DFT results

We ran r2SCAN+D3(BJ) on Ca2InTaO6 in P4/mmm and found that its formation energy is -2.80 eV/atom.

We ran rSCAN on In3GaTe2Se2 in P3m1 (remark: doubtful: it includes the strain energy of another functional's geometry) and found that its formation energy is -0.51 eV/atom.

When VRuSi in F-43m is calculated with PBEsol (remark: doubtful: it includes the strain energy of another functional's geometry), the formation energy is -0.25 eV/atom.

We ran optB88-vdW on hexagonal YAlO3 in P63/mmc and found that its formation energy is -3.62 eV/atom. Experiment gives YAlO3 (perovskite, Pnma) a formation enthalpy of -1813.4 kJ/mol (298 K).

We ran SevenNet-l3i5 (machine-learned potential) on rock-salt InN in Fm-3m and found that its formation energy is 0.26 eV/atom. In experiments on InN (P63mc), the formation enthalpy is -4.8 kcal/mol (298 K).

When AlInN2 in Cm is calculated with PBEsol (remark: doubtful: it includes the strain energy of another functional's geometry), the formation energy is -0.65 eV/atom.

When MnSbS2Br in C2/m (spins ferromagnetic) is calculated with r2SCAN (remark: doubtful: it includes the strain energy of another functional's geometry), the formation energy is -0.80 eV/atom.

When rock-salt ScN in Fm-3m is calculated with r2SCAN, the formation energy is -2.20 eV/atom. In the lab, ScN (Fm-3m) shows a formation enthalpy of -285 kJ/mol (298 K).

We ran PBEsol on Au7Zn in P2/m and found that its formation energy is -0.06 eV/atom.

When cubic BaTiO3 is calculated with PBE, the formation energy is -3.06 eV/atom. In the lab, BaTiO3 (P4mm) shows a formation enthalpy of -1659.8 kJ/mol (298 K).

We ran optB86b-vdW on ZrTaC2 in P4/mmm and found that its formation energy is -0.85 eV/atom.

We ran r2SCAN+D3(BJ) on MoReS4 in P-6m2 and found that its formation energy is -0.74 eV/atom.

We ran rev-vdW-DF2 on CoNiO4 in Amm2 and found that its formation energy is -0.82 eV/atom.

We ran PET-OMat-S (machine-learned potential) on Ge2Au2Te5 in P-3m1 (remark: doubtful: it includes the strain energy of another functional's geometry) and found that its formation energy is -0.06 eV/atom.

When AlBN2 in Pmma is calculated with SevenNet-l3i5 (machine-learned potential) (remark: doubtful: it includes the strain energy of another functional's geometry), the formation energy is -0.84 eV/atom.

We ran MACE-MPA-0 (machine-learned potential) on Mg4SnO5 in R-3m and found that its formation energy is -2.39 eV/atom.

When SnGe9 in Imm2 is calculated with PET-MAD-S 1.6 (machine-learned potential), the formation energy is 0.02 eV/atom.

We ran SevenNet-0 (machine-learned potential) on Sn5Ga3 in R-3m (remark: doubtful: it relaxed to a cell whose proportions differ from the given one's by over 8%) and found that its formation energy is 0.04 eV/atom.

We ran r2SCAN+rVV10 on HfGeO4 in P-4m2 (remark: doubtful: it includes the strain energy of another functional's geometry) and found that its formation energy is -2.68 eV/atom.

When VMoC in P3m1 is calculated with optB88-vdW (remark: doubtful: it includes the strain energy of another functional's geometry), the formation energy is -0.36 eV/atom.

We ran r2SCAN on BaAu2O4 in I41/a (remark: doubtful) and found that its formation energy is -1.25 eV/atom.

We ran SevenNet-l3i5+D3(BJ) (machine-learned potential) on γ-Ge3N4 and found that its formation energy is -0.13 eV/atom. Experimentally, Ge3N4 (phase not stated) has a formation enthalpy of -61.9 kJ/mol, or -0.0917 eV/atom (298 K).

We ran SevenNet-l3i5 (machine-learned potential) on RuFe in Cmmm and found that its formation energy is 0.15 eV/atom.

We ran PBEsol on TiNiCu2Al8 in P422 and found that its formation energy is -0.17 eV/atom.

We ran PBE+D3(BJ) on SrBiS2F in P4/nmm and found that its formation energy is -1.92 eV/atom.

When KLaCd2O4 in P4/mmm is calculated with SevenNet-0 (machine-learned potential), the formation energy is -1.75 eV/atom.

When Pd2Se3S in P21 is calculated with LDA (remark: doubtful: it includes the strain energy of another functional's geometry), the formation energy is -0.29 eV/atom.

We ran LDA on Ag6SbBi in P-6m2 (remark: doubtful: it includes the strain energy of another functional's geometry) and found that its formation energy is 0.30 eV/atom.

When Mo2TiCrN4 in P2/m is calculated with PBE, the formation energy is -0.60 eV/atom.

When Ni8GeSi3 in Pm is calculated with PBEsol, the formation energy is -0.55 eV/atom.

We ran PBE+U on HgCr2Al2O7 in C2/c and found that its formation energy is -2.28 eV/atom.

We ran PBE+U on Sr5V3Ni2O15 in P-3m1 and found that its formation energy is -2.56 eV/atom.